MgSiAs2 (magnesium silicon arsenide) in R-3m, No. 166 / WC / density of states N(E) averaged over approximately EF ± 0.2 eV 0.409 states/eV per atom / mean Fermi velocity ⟨vF⟩ 6.449 10⁵ m/s
NiAs-type titanium monosulphide / PBEsol / density of states N(E) averaged over approximately EF ± 0.2 eV 0.540 states/eV per atom
In4CN3 in Pm-3m, on the lattice of Hf4CN3 / SCAN / density of states N(E) averaged over approximately EF ± 0.2 eV 0.272 states/eV per atom
hexagonal close-packed aluminium / MS2 / density of states N(E) averaged over approximately EF ± 0.2 eV 0.405 states/eV per atom / mean Fermi velocity ⟨vF⟩ 15.24 10⁵ m/s
NiPb3P4 in I-42m, No. 121 / LDA / density of states N(E) averaged over approximately EF ± 0.2 eV 0.233 states/eV per atom
VMoN2 in P3m1, No. 156, -1.5% biaxial strain in the (0001) plane / PBE / density of states N(E) averaged over approximately EF ± 0.2 eV 0.380 states/eV per atom
TiNiSi2 in P4/mmm, No. 123 / r²SCAN / density of states N(E) averaged over approximately EF ± 0.2 eV 0.458 states/eV per atom / mean Fermi velocity ⟨vF⟩ 4.238 10⁵ m/s
Ru2RhNiAl4 in R-3m, No. 166, -1% uniaxial strain along [0001] / PBEsol / density of states N(E) averaged over approximately EF ± 0.2 eV 0.192 states/eV per atom
ZrTi2N3 in P-3m1, No. 164, at 5 GPa / PBEsol / density of states N(E) averaged over approximately EF ± 0.2 eV 0.346 states/eV per atom
PdTiMoSe6, freestanding sheet, +2.4% biaxial strain in its plane / r²SCAN / density of states N(E) averaged over approximately EF ± 0.2 eV 0.254 states/eV per atom
ThSbTe in P4/nmm, No. 129, +1% biaxial strain in the (100) plane / r²SCAN (remark: doubtful) / density of states N(E) averaged over approximately EF ± 0.2 eV 0.448 states/eV per atom
MnTe in P63/mmc, +1.2% biaxial strain in the (0001) plane / PBEsol (remark: doubtful) / density of states N(E) averaged over approximately EF ± 0.2 eV 0.401 states/eV per atom